We ran HSE06@PBE on zinc-blende CdS and found that its calculated max. energy gap near E_F is 1.895 eV and its calculated energy gap between occupied and unoccupied states is 1.895 eV. Experimentally, it has a band gap of 2.42 eV (sphalerite, 298 K). We ran GGA-PBE on the (11-20) face of trigonal Al2 In1 Sb3 [P3m1] (d_slab = 9.0 Å) and found that its electron affinity (EA) is 3.94 eV.